Q: What does DFT-PBEsol give for triphylite (LFP) ((001)-plane biaxial strain: +1%, cell clamped out of plane)?
A: The mean distance to the nearest neighbour is 1.701 Å, the shortest distance from Li to its first shell of neighbours is 2.095 Å and the longest distance from Li to its first shell of neighbours is 2.228 Å.

Task: estimate the DFT-PBEsol result for InGaAl2O6 [Cm] (+0.75% shear strain between [001] and [010]).
Answer: mean distance to the nearest neighbour 1.861 Å, shortest distance from Al to its first shell of neighbours 1.783 Å and longest distance from Al to its first shell of neighbours 2.098 Å